First-principles data

crystal  case  method  maximum bond angle θ(C-Rh-Si) [°]
gaseous Rh(SiH3)(CO)4  name: tetracarbonyl(silyl)rhodium  ωB97X-D3(BJ)  180